At the r²SCAN level, Cu2SnS3 (space group Cmc21, no. 36) shows an energy of formation of -0.42 eV per atom. When Cu2SnS3 (phase not stated) is measured, the formation enthalpy is -263.79 kJ/mol (298 K, from measured reaction enthalpy plus reference data).